DFT results

- an O dangling bond (backed by two Al) with added H near the interface of amorphous Al2O3 on monolayer MoS2, 1.2 Å into the amorphous Al2O3 from interface 1: HSE06+D3(BJ) (remark: one site in one model; the defect moves or rebonds away from this site; includes a wider rearrangement of the stack; its depth differs with its charge; a lower structure may be missing; not checked against measurements) binding energy (positive if bound) relative to interstitial H 6.5 Å into the amorphous Al2O3 (Fermi level at the VBM of monolayer MoS2) 0.09 eV